[hybrid DFT (HSE06)] Si dangling bond (backed by two Ge and one O) with added Br near the interface of HfO2/SiO2 on Si0.75Ge0.25(001) strained to Si, in Si0.75Ge0.25, 0.4 Å from interface 4 (lower (001) face of Si0.75Ge0.25, against SiO2) (remark: one site in one model; the site was built around H, so may be tight; a lower structure may be missing; not checked against measurements): passivation reaction energy (negative if exothermic) exchanging atoms with Br2 molecules (Fermi level at mid-gap of Si0.75Ge0.25) = -2.53 eV, passivation reaction energy (negative if exothermic) from HBr, releasing 1/2 H2 (Fermi level at mid-gap of Si0.75Ge0.25) = -1.99 eV